Ge, fluorine–antimony defect pair (F_i–Sb_Ge), at the measured lattice, charge 0, atom: Sb with 1 F at 2.31 Å and 4 Ge at 2.62 to 2.63 Å, part of the defect | PBEsol ΔSCF on r2SCAN geometries (remark: such values missed their lab check, which had only other elements; one k-point can split like atoms by about 0.3 eV) | core-level Sb 3d binding-energy shift (relative to Sb on Ge's site at charge +1) -0.26 eV